DFT results

Task: estimate the DFT-HSE06 result for a substitutional Fe impurity at the Si site in beta-Si3N4 (charge -1, spin 5/2, about Cs symmetry, nucleus: N with 2 Si at 1.68 Å and 1 Fe at 1.89 Å, 1.89 Å from the atom with the most spin, mean of 2 alike).
Answer: principal ¹⁴N hyperfine value (smallest in size) 2.26 MHz, principal ¹⁴N hyperfine value (middle in size) 3.89 MHz, principal ¹⁴N hyperfine value (largest in size) 5.24 MHz and core-polarization part of the isotropic ¹⁴N hyperfine coupling -1.42 MHz